Task: estimate the HSE06 + SOC result for a Ge/Al0.0625Ga0.9375P0.6875Sb0.3125 heterostructure grown on GaAs(110) (remark: this method failed a lab check: barrier for electrons).
Answer: CBM of Al0.0625Ga0.9375P0.6875Sb0.3125 relative to Ge 0.324 eV

Q: What does HSE06 + SOC give for a Ge0.5625Si0.4375/Ge0.1875Si0.8125 heterostructure grown on Si0.5Ge0.5(001)?
A: The CBM of Ge0.1875Si0.8125 relative to Ge0.5625Si0.4375 is -0.358 eV, the VBM of Ge0.5625Si0.4375 relative to Ge0.1875Si0.8125 is 0.241 eV, the computed Eg(Si0.4375Ge0.5625) is 0.966 eV and the computed Eg(Si0.8125Ge0.1875) is 0.849 eV.

Task: estimate the HSE06 + SOC result for a Si/Ge0.375Si0.625 heterostructure grown on Si(001).
Answer: CBM of Ge0.375Si0.625 relative to Si 0.125 eV, VBM of Si relative to Ge0.375Si0.625 -0.392 eV, computed Eg(Si) 1.12 eV and computed Eg(Si0.625Ge0.375) 0.856 eV

Task: estimate the a dielectric-dependent hybrid + SOC result for a KNbO3/LaScO3 heterostructure grown on PbTiO3(001) (remark: this method failed a lab check: barrier for electrons).
Answer: CBM of LaScO3 relative to KNbO3 3.33 eV

Task: estimate the HSE06 + SOC result for In0.25Ga0.75As/GaAs0.6875Sb0.3125 on GaAs0.6875Sb0.3125(001).
Answer: CBM of GaAs0.6875Sb0.3125 relative to In0.25Ga0.75As 0.277 eV, VBM of In0.25Ga0.75As relative to GaAs0.6875Sb0.3125 -0.272 eV, computed Eg(In0.25Ga0.75As) 0.814 eV and computed Eg(GaAs0.6875Sb0.3125) 0.819 eV

Q: What does HSE06 + SOC give for a CdS/CdSe heterostructure grown on CdS0.5Se0.5(110)?
A: The CBM of CdSe relative to CdS is -0.00805 eV, the VBM of CdS relative to CdSe is -0.575 eV, the computed Eg(CdS) is 1.94 eV and the computed Eg(CdSe) is 1.35 eV.

Q: What does HSE06 + SOC give for a Ge0.3125Si0.6875/Ge0.4375Si0.5625 heterostructure grown on Si(110)?
A: The CBM of Ge0.4375Si0.5625 relative to Ge0.3125Si0.6875 is 0.0343 eV, the VBM of Ge0.3125Si0.6875 relative to Ge0.4375Si0.5625 is -0.130 eV, the computed Eg(Si0.6875Ge0.3125) is 0.848 eV and the computed Eg(Si0.5625Ge0.4375) is 0.752 eV.

Q: What does HSE06 + SOC give for a Zn0.75Mg0.25O/ZnO heterostructure grown on Zn0.75Mg0.25O(10−10)?
A: The CBM of ZnO relative to Zn0.75Mg0.25O is -0.315 eV, the computed Eg(Mg0.25Zn0.75O) is 3.02 eV and the computed Eg(ZnO) is 2.47 eV.